Formula; Symmetry; Theory; Result
monoclinic LaRh3Bi2; P2_1/m; r²SCAN; "La–Rh nearest-neighbor distance 2.63 Å; Rh–Bi nearest-neighbor distance 2.74 Å; minimum Rh–Rh interatomic distance 2.75 Å"
Ca2ScPuO6; P21/c; r2SCAN+U; magnetic moment per atom 0.30 μB per atom
orthorhombic CrU2N3; Immm; r²SCAN; "V_zz(Cr) -7.87 ×10²¹ V/m²; η of the EFG at Cr 0.28; Cr NQCC (absolute value) 28.5 MHz; highest nuclear quadrupole resonance frequency of chromium 14.4 MHz"
Cu5Zn4; I4/mmm; r²SCAN; "real part of the dielectric function at 633 nm -14; imaginary dielectric function ε_2(633 nm) 2.0"
Sr2Mg3Ga; R-3m; r²SCAN; "minimum Mg–Mg interatomic distance 3.10 Å; Mg–Ga nearest-neighbor distance 3.13 Å; Sr–Ga nearest-neighbor distance 3.63 Å"
orthorhombic Sr3Mn2CmO8; Amm2; r2SCAN+U; "absolute local spin moment on Mn including SOC 3.06 Bohr magnetons; magnitude of the Cm spin magnetic moment with spin-orbit coupling 6.25 Bohr magnetons; total m_s (with SOC) 0.16 μB per formula unit"
monoclinic La8CoNiPt2; P2/m; r²SCAN; formation energy -0.44 eV/atom
rhombohedral BiZn2ScO6; R3; r²SCAN; "ΔE_hull 32 meV per atom; cohesive energy E_c 4.55 eV/atom; theoretical density 6.85 g/cm3; formation energy E_f calculated with spin–orbit coupling (SOC) -1.872 eV/atom"